Calculations on an interstitial aluminum atom (Alᵢ) in carbon (space group Fd3̄m, No. 227) (charge -1, no free-carrier scattering, 1e20 defects/cm³, 300 K, relaxation-time approximation) with r2SCAN + T-matrix and Boltzmann transport (remark: this method missed its lab check on dopants that give free carriers) yield a cut-off frequency below which phonon modes account for 50% of the lattice heat conduction of 4.4 THz and a phonon mean free path at 50% cumulative thermal conductivity of 2100 nm. With DD-RSH-CAM, we obtain for a molybdenum-for-yttrium substitution (Mo(Y)) in rhombohedral yttrium oxyfluoride a shortest Mo–O separation, defect charge +3 of 1.76 Å, an off-center distance of the Mo dopant, charge state +3 of 0.29 Å, a shortest Mo–O separation, defect charge +2 of 1.80 Å, an off-center distance of the Mo dopant, charge state +2 of 0.26 Å, a shortest Mo–O separation, defect charge +1 of 1.92 Å and an off-center distance of the Mo dopant, charge state +1 of 0.21 Å. Calculations on the Σ7 (321)[-111] symmetric tilt grain boundary in CsCl-type RhAl with RPBE (remark: not checked against measurements) yield a grain-boundary energy, γGB of 1.119 J/m2. With CCSD(T) with measured sublimation enthalpies and rev-vdW-DF2's formation energy of the solid, we obtain for the reaction 31 Ni(Me-amd)2(g) + 12 SiH4(g) → Ni31Si12(s) + 62 CH3NC(CH3)NCH2(g) + 55 H2(g) (Me-amd: N,N'-dimethylacetamidinate) a reaction enthalpy ΔH at T = 298 K of 33.03 eV. With rev-vdW-DF2//r2SCAN+rVV10, we obtain for MoO2Cl2 adsorbed on a full inhibitor layer of pivalic acid (bound by tBuCOOH + OH* → C5H9O2* + H2O; 3.6 per nm²) on amorphous Al₂O₃ with 7.2 OH/nm² (1.11 nm² cell) (remark: not checked against measurements; one patch of a glass that a learned potential made; the slab has a lower form) a non-dissociative adsorption energy (negative if bound) of -0.27 eV. Calculations on the encounter complex of RhCl₃ and SiCl₂ preceding the gas-phase insertion that yields Rh(SiCl₃)Cl₂ (singlet) with r2SCAN-D4//ωB97X-D3(BJ) (remark: not checked against measurements; a ground state's spin is unsure) yield a ΔH(298 K) relative to separated reactants of -131.4 kJ mol⁻¹. Calculations on the reaction O(surface) + 2 HF(g) → 2 F(surface) + H2O(g) on initially bare α-quartz SiO2(0001), closed by siloxane bridges, after replacing 2.8 O per nm² by 2 F each (1.44 nm² cell) with r2SCAN+rVV10 (remark: not checked against measurements; a rebuilt layer, which a real surface needn't reach) yield an average ΔE of reaction over the coverage range from zero to the present coverage of -1.35 eV and an incremental reaction energy, averaged from 1.4 per nm² up to this coverage of -0.95 eV. Calculations on [Zn(H₂O)₆]²⁺ + C₄H₂O₄²⁻ = [Zn(C₄H₂O₄)(H₂O)₅] + H₂O (aqueous) (ligand, in any protonation state: maleate) with r2SCAN-D4/SMD//B3LYP-D4 with no outer waters (remark: the same calculation in ωB97M-V/SMD missed its lab check; the method's mean absolute error on like measurements is 8.8 log units) yield a log10 K_assoc at T = 25 °C of 11.7. Calculations on AlCl3 adsorbed on Si(100)-(2×1), with one OH and one H on each dimer, and every OH on the same side of the row (coverage 0.85 per nm², intact) with RPA@PBEsol//r2SCAN+rVV10 (remark: not checked against measurements; counts from the monomer, though the vapour can be largely dimers) yield an adsorbate binding energy Eb (more negative = stronger binding) of -1.81 eV. With ωB97M(2)//PBE0-D3(BJ), we obtain for the gas-phase reaction V(iPr)4 → V(iPr)3 + iPr a bond dissociation energy at 298 K (as an enthalpy) of 206.2 kJ mol⁻¹. Calculations on an adsorbed Si atom on Si-terminated LaSi₂(001) (ThSi₂ structure) (ideal cut, lowest-energy termination) with RPBE (remark: the same calculation in r2SCAN missed its lab check on pure metals' adatoms; this ideal face wouldn't be stable in equilibrium) yield a barrier height for defect migration along the faster of two perpendicular surface axes of 0.85 eV and an activation barrier for surface hopping along the slower of two axes at right angles of 0.85 eV. With LAK on r2SCAN geometries, we obtain for an In atom (neighbours O at 2.08, 2.09, 2.23, 2.28, 2.30 and 2.38 Å; nearest metal In at 3.03 Å; 4.56 Å from the defect) at an O vacancy (charge +1; the missing O was bonded to 2 In and 1 Ga; nearest metals Ga at 1.9 Å, In at 2.7 Å, Ga at 3.0 Å, Ga at 3.2 Å and In at 3.2 Å) in amorphous indium-gallium oxide (1:2 In:Ga) (remark: not checked against measurements; a learned potential made the glass; it may ionize in a larger cell; the isotropic part lacks core polarization; this form is never the stable one in HSE06) an isotropic hyperfine constant A_iso of ¹¹⁵In of 66.4 MHz, a ¹¹⁵In HFCC (smallest-magnitude principal component) of 65.8 MHz, a ¹¹⁵In hyperfine coupling tensor principal component (intermediate in magnitude) of 65.9 MHz and a largest-magnitude eigenvalue of the In-115 hyperfine matrix of 67.6 MHz. Calculations on an O atom (bonded to 2 Ga and 1 Zn; 2.65 Å from the defect) at an O vacancy holding two H (charge 0; as two H on metals; the missing O was bonded to 3 Ga; nearest metals Ga at 1.6 Å, Ga at 2.0 Å, Ga at 2.1 Å, Ga at 3.5 Å and Ga at 3.5 Å) in amorphous gallium-zinc oxide (5:1 Ga:Zn) with r2SCAN (remark: such values missed their lab check; a learned potential made the glass) yield an oxygen-17 quadrupolar coupling C_Q of 5.40 MHz and an EFG tensor asymmetry of 0.34. Calculations on Ge-doped InAs (F-43m, 5.6×10²⁰ cm⁻³, 3.12% of As sites substituted) (periodic array of neutral dopants, at the undoped r2SCAN+rVV10 lattice) with r2SCAN (remark: the same calculation in HSE06 missed its lab check) yield a relative spin-orbit correction to the hole conductivity mass (host bands held rigid, equal hole density) of 24 %. With PW6B95-D3(BJ)//ωB97X-D3(BJ), we obtain for the gas-phase reaction Hf(CH3O)3Cp + Si(NH2)4 → Hf(NHSi(NH2)3)(CH3O)3 + CpH (second reactant: a molecular model of an amino group; surface modeled: silicon nitride) (remark: not checked against measurements; another of the model's groups binds in the highest saddle, which may lie too low) a singlet TS enthalpy relative to isolated reactants (T = 298 K) of 55.2 kJ mol⁻¹. With binary-encounter-Bethe (BEB) theory on Hartree-Fock orbitals with an ωB97M-V threshold, we obtain for gaseous Ti(NH2)4 (name: tetraamidotitanium) (remark: not checked against measurements; Hartree-Fock's electronic state may differ from DFT's) a total ionization cross section at an incident electron energy of 10 eV of 0.291 Å², a total ionization cross section at an incident electron energy of 12 eV of 1.13 Å², a total ionization cross section at an incident electron energy of 15 eV of 2.61 Å², a total ionization cross section at an incident electron energy of 20 eV of 5.59 Å², a total ionization cross section at an incident electron energy of 30 eV of 9.82 Å² and a total ionization cross section at an incident electron energy of 50 eV of 13.4 Å². Calculations on a Zn atom (bonded to 4 O; 3.01 Å from the defect) at an O vacancy holding two H (charge 0; as one H on metal and a hydroxyl; the missing O was bonded to 3 In; nearest metals In at 2.0 Å, In at 2.1 Å, In at 2.3 Å, Zn at 3.0 Å and Zn at 3.2 Å) in InGaZnO₄ in the amorphous phase with HSE06 on r2SCAN geometries (remark: such values missed their lab check; a learned potential made the glass; it may ionize in a larger cell; includes a lasting rearrangement of the glass) yield a ⁶⁷Zn NQCC (C_Q) of 30.0 MHz. Calculations on an O atom (neighbours Ga at 1.84 Å (which has 4 O), Ga at 1.86 Å (4 O), Ga at 1.94 Å (5 O)) in amorphous oxide with a metal composition of In:Ga:Zn = 4:2:3 (defect-free, quenched sample 4, 1 eV broadening, energy scale calibrated to ZnO's measured peak) with LAK with a full core hole on r2SCAN geometries (remark: not checked against measurements; a learned potential made the glass) yield an absolute height of the 1st of 2 peaks in the oxygen K-edge absorption spectrum of 1.25 Mb and an O K-edge absorption cross section at the 2nd of 2 peaks of 0.64 Mb. Calculations on the gas-phase reaction SiCl2 → SiCl + Cl with ωB97M(2)//PBE0-D3(BJ) yield a 298 K enthalpy of reaction of 436.3 kJ mol⁻¹. Calculations on an aluminum-for-molybdenum substitution (Al(Mo)) in dimolybdenum carbide (space group Pbcn, No. 60) (rich limits set by the pure elements or spontaneous vacancies, ignoring other compounds) with RPBE on r2SCAN geometries (remark: not checked against measurements) yield a heat of solution of bulk aluminum at the Mo-rich limit of 0.47 eV and a heat of solution of bulk aluminum at the C-rich limit of 0.19 eV. With r2SCAN, we obtain for S at the coincidence interface of Rh(111) with Ti(0001) (one solute atom per 1.00 nm², matched at 16:13 surface cells, rotated by 13.9°, Ti strained by 1.6% and 1.6%) (remark: not checked against measurements; an idealized interface, with no sites tried inside the Ti; a lower, rearranged form isn't counted) a segregation energy at the most stable site, relative to a substitutional site in bulk Rh (negative = favorable segregation) of -1.20 eV. With r2SCAN+rVV10, we obtain for the reaction Si-OH + HF → Si-F + H2O of one molecule with one Si-OH bond in amorphous SiO2 with one OH group to six Si (modelled as Si36O75H6) (at one 1.6 Å bond picked for a low product, with the attacked Si bonded to 4 O, and the leaving O to 1 H and 1 Si at an angle of 118° to the bond, in the product) (remark: the glass is a bond-switching model) an atoms-in-molecules (AIM) charge on the Si undergoing attack of 3.28 e and an atoms-in-molecules (AIM) net charge of the molecule's fluorine of -0.85 e. Calculations on CH₃CO* → CH₃C* + O* on Pt(111) with harmonic transition-state theory on RPBE//rev-vdW-DF2 yield a 200 °C forward rate constant, log10(k/s⁻¹) of -11.2, a 300 °C forward rate constant, log10(k/s⁻¹) of -7.1, a 400 °C forward rate constant, log10(k/s⁻¹) of -4.2 and a log10(k_rev/s⁻¹) at 300 °C, per site at unit coverages of -1.8. Calculations on electron-impact ion-pair formation from gas-phase SiCl₂ giving SiCl⁺ and Cl⁻ with CCSD(T)//ωB97X-D3(BJ) (remark: not checked against measurements) yield a thermochemical onset at 0 K of 8.19 eV. With rev-vdW-DF2, we obtain for BHCl₂ adsorbed on the Co(0001) surface a vibrational zero-point energy change accompanying adsorption of -0.01 eV, a Bader net charge Q_ads of -0.52 e, a ΔΦ_ads at an area of 0.85 nm² per adsorbate of -0.22 eV and an upper end of the adsorbate's harmonic vibrational spectrum of 1844 cm^-1. Calculations on a Si dangling bond back-bonded to three N atoms near the interface of Si₃N₄ on the polar faces of GaN (5.1 Å into the amorphous Si3N4 from interface 2, the N face, (000-1), of GaN against Si3N4, total charge 0, reaction: Si• + H2 → Si-H + H) with RPBE (remark: one path at one site in one model; not checked against measurements) yield a forward activation energy of 0.53 eV, an energy of the transition state relative to the final state of 0.05 eV and a reaction energy of 0.48 eV. With r2SCAN-D4/SMD//B3LYP-D4, we obtain for HF₂⁻-mediated Al–O bond scission in the Al₂O₃ model cluster Al(OH)F(H₂O)-OAl(OH)₂(H₂O) in water (3 further explicit waters, etchant at 1 mol/L, a path on which the metal first binds the new group) (remark: this method missed its lab check; the metal has fewer neighbors than in many solids, so may react far more easily than its film; the metal may hold too few waters; ωB97M-V's barriers on metals are below measured ones; forms with a further bridge, which can be much lower, were left out) an activation free energy at 25 °C (largest rise from the reactants or any earlier minimum) of 35.8 kJ mol⁻¹ and a log10 of the pseudo-first-order Eyring rate constant per bond in s⁻¹ at 25 °C and 1 mol/L etchant of 6.5. With RPBE, we obtain for the Σ53 (720)[001] symmetric tilt grain boundary in fcc Al (remark: not checked against measurements; the work of separation may be too high) an interfacial work of separation of 1.36 J/m2. With harmonic transition-state theory on r2SCAN+rVV10//rev-vdW-DF2, we obtain for the formation of dmap* and SiH₃* from SiH₃OCH(CH₂N(CH₃)₂)(CH₃)* on the NiSi(111) surface terminated by Ni and Si (dmap: 1-dimethylamino-2-propoxide) (remark: the same calculation in rev-vdW-DF2 missed its lab check on barriers; the path may rise further; it probably has a faster way to split; only an estimate, as no saddle converged) a 200 °C forward rate constant, log10(k/s⁻¹) of 6.9, a 300 °C forward rate constant, log10(k/s⁻¹) of 7.6, a 400 °C forward rate constant, log10(k/s⁻¹) of 8.1, a log10(k_rev/s⁻¹) at 300 °C, per site at unit coverages of -4.0 and a log10 of the reactive sticking coefficient at 300 °C of -0.1. With r2SCAN, we obtain for a substitutional antimony dopant (Sb(Ge)) in diamond-cubic germanium (space group Fd3̄m, No. 227) (charge +1) an antimony–germanium distance for the 4 closest germanium neighbors of 2.64 Å and a Sb–Ge stretching force constant for the 4 nearest Ge neighbors of 6.2 eV/Å². Calculations on wurtzite AlN co-doped with Ca (8.33% of cation sites) and Hf (8.33% of cation sites) ((0001) film at -3% biaxial strain, one quasi-random Al40Ca4Hf4N48 cell, single domain) with LDA (remark: not checked against measurements) yield a 33 component of the piezoelectric stress tensor e of 1.18 C/m², a 31 component of the piezoelectric stress tensor e of -0.79 C/m², a 15 component of the piezoelectric stress tensor e of -0.63 C/m² and an e31,f of -1.22 C/m². Calculations on a Zn atom (neighbours O at 1.89, 1.95 and 1.97 Å; nearest metal Ga at 2.55 Å; 5.38 Å from the defect) at an O vacancy holding one H (charge 0; as H on metal; the missing O was bonded to 2 Ga and 1 Zn; nearest metals Zn at 1.6 Å, Ga at 1.8 Å, Zn at 3.0 Å, Ga at 3.0 Å and Zn at 3.4 Å) in amorphous Ga-Zn oxide (Ga:Zn = 1:2) with r2SCAN (remark: not checked against measurements; a learned potential made the glass; the isotropic part lacks core polarization; this form is never the stable one in HSE06) yield an isotropic HFCC of ⁶⁷Zn of 189 MHz, a smallest-magnitude principal value of the ⁶⁷Zn hyperfine tensor of 174 MHz, an intermediate-magnitude ⁶⁷Zn A-tensor principal component of 177 MHz and a principal value of A(⁶⁷Zn) with the largest magnitude of 214 MHz.